formula & space group & system & theory & remark & result \\
\hline
Mo4Cr & I4/m, no. 87 & (110)-oriented surface, 14.6 Å film & HISS & doubtful: it includes the strain energy of another functional's geometry & surface energy σ 3.8 J m-2 \\
TiV4Pt5 & P4/mmm, no. 123 & - & r2SCAN & - & atomic volume 14 Å3/atom \\
Pb2SnS2Se & P1 & neutral Sn-on-Se antisite (next to 3 Pb and 3 Sn), 36-atom cell, from the pure elements & PET-MAD-S 1.6 (machine-learned potential) & - & E_form 2.2 eV \\
Ba2ScBiO2Te3 & Cm & - & vdW-DF2 & - & electron effective mass 0.89 m₀ \\
SrNiF4 & Cmc21, no. 36 & (010)-oriented surface, 21.5 Å film & HSE06 & not the ground state & electron affinity χ 2.1 eV \\
W4Ag & I4/m, no. 87 & Mg replacing Ag, 1 in 5 & SCAN & doubtful: it includes the strain energy of another functional's geometry & substitution energy E_sub -1.1 eV \\
Nb2WCrC2 & P4mm, no. 99 & (110)-oriented surface, 11.1 Å film & LDA & - & work function 4.8 eV \\
ScAs (scandium monoarsenide) & - & (001)-cut slab, about 14 Å thick, with Y for the outermost Sc & HSE06 & - & theoretical band gap 0.0 eV \\
Hg2Zn4SeTe5 & P3m1 & neutral Te vacancy (site 1 of 5), 36-atom cell & HSE06 & - & theoretical largest gap near E_F 1.075 eV; theoretical highest occupied to lowest unoccupied eigenvalue gap 1.075 eV \\
Rb2LiMnH6 & P-3m1 & - & MACE-MPA-0 (machine-learned potential) & - & VRH shear modulus G 13.41 GPa; Young's modulus (Voigt–Reuss–Hill average) 33.49 GPa; C11 47.90 GPa; C12 16.28 GPa; C13 -1.04 GPa; C33 76.22 GPa \\
Fe6GaGe & P4/mmm, no. 123 & Pb replacing Ge, 1 in 4 & PBEsol & - & substitution energy E_sub 2.4 eV \\
Ta2O5 & Cmmm & Er substituting for Ta, 1 in 12 & MS1 & - & theoretical highest occupied to lowest unoccupied eigenvalue gap 0.000 eV \\
Ba3LaRu2O9 & P63/mmc & - & PBEsol+DMFT & - & largest screened d-shell local moment in the paramagnetic phase 1.797 μB; largest instantaneous d-shell moment m_inst 2.240 μB \\
B2 VRu & Pm-3m & Lu substituting for V, 12.5% Lu & r2SCAN & doubtful & spin polarisation near the Fermi level 57.81 %; total spin moment m_s of the cell 5.573 μB; maximum atom-resolved spin moment 1.317 μB \\
MnCo2Ga4 & P4/mmm, no. 123 & neutral Mn-on-Co antisite (8-fold site), 28-atom cell & PBEsol & - & DOS within ~0.4 eV of E_F 0.611 states/eV per atom; spin polarisation near the Fermi level -3.73 %; total spin moment m_s of the cell 0.380 μB; maximum atom-resolved spin moment 2.402 μB \\
Zr2NbCN2 & I4/mmm, no. 139 & neutral Zr vacancy, 30-atom cell, from the pure elements & HSE06 & doubtful: it includes the strain energy of another functional's geometry & E_form 3.5 eV \\
Y3Pd2 & P4/mbm, no. 127 & neutral Pd-on-Y antisite (4-fold site), 30-atom cell & HSE12s & - & DOS within ~0.4 eV of E_F 0.772 states/eV per atom \\
ordered Sn0.25Si0.25Ge0.5 & Imm2, no. 44 & (010)-oriented surface, 13.6 Å film, hydrogen-capped & TASK & - & ionization potential 4.2 eV \\
Y2Rh3Cu & R-3m, no. 166 & Au replacing Cu, 1 in 4 & r2SCAN & - & a 5.403 angstrom; lattice parameter c 12.44 angstrom; ⟨d⟩ from the doped site to its 6 NNs 2.670 angstrom; volumetric strain based on volume per atom 1.586 % \\
ZrAgAl & Cmcm, no. 63 & (100)-oriented surface, 9.3 Å film & HISS & - & theoretical band gap 0.0 eV \\
MnS2 (manganese disulphide) & R-3m, no. 166 & two-dimensional structure, 1 layer & rMS-RPBEl & - & DOS within ~0.2 eV of E_F 0.187 states/eV per atom; spin polarisation near the Fermi level -27.72 %; maximum atom-resolved spin moment 2.912 μB \\
H2Cd2O3 & - & two-dimensional structure & HSE06 & - & theoretical largest gap near E_F 2.454 eV; theoretical highest occupied to lowest unoccupied eigenvalue gap 2.454 eV \\
BaSrCrNbO6 & F-43m, no. 216 & - & HSE06 & not the ground state & bulk modulus 178 GPa \\
Ag3Cu7 & R-3m, no. 166 & - & PBEsol & - & C33 240.1 GPa; C44 37.90 GPa; VRH Poisson's ratio 0.355 \\
MnC2O6 & R-3, no. 148 & - & HSE06 & - & total magnetic moment per atom 0.3 μB per atom \\
HfNb2VN4 & P3m1 & (11-20) surface, 5.9 Å film & HSE06 & doubtful: it includes the strain energy of another functional's geometry & surface energy σ 2.3 J m-2 \\
güggenite (MgCu2O3) & - & C replacing O (5-fold site), 16.7% C & HSE06 & - & DOS within ~0.4 eV of E_F 0.206 states/eV per atom \\
TlNiGaF6 & P312 & (11-20) surface, 10.4 Å film & SOGGA & - & maximum atom-resolved spin moment 1.672 μB \\
rhombohedral BiAlO3 & R3c, no. 161 & Ge replacing Al, 1 in 8 & PBEsol & - & theoretical largest gap near E_F 2.650 eV; theoretical highest occupied to lowest unoccupied eigenvalue gap 0.000 eV \\
akimotoite (magnesium metasilicate) & R-3, no. 148 & Ir replacing Mg, 1 in 14 & AK13 & - & total spin moment m_s of the cell 0.998 μB \\
TaTi2WMo2 & P4/mmm & - & r2SCAN & - & C33 265.1 GPa; C44 18.99 GPa; energy of mixing ΔE_mix (reference states: TaW3Mo2 and TaTi3Mo2, both in space group P4/mmm) 46.27 meV per atom; VRH Poisson's ratio 0.423; isotropic aggregate V_P 4.693 km s⁻¹; speed of sound (shear waves, polycrystal) 1.710 km s⁻¹ \\
NiCu3 & Pmmn, no. 59 & (001)-oriented surface, 4.3 Å film & PBEsol & - & DOS within ~0.2 eV of E_F 0.594 states/eV per atom \\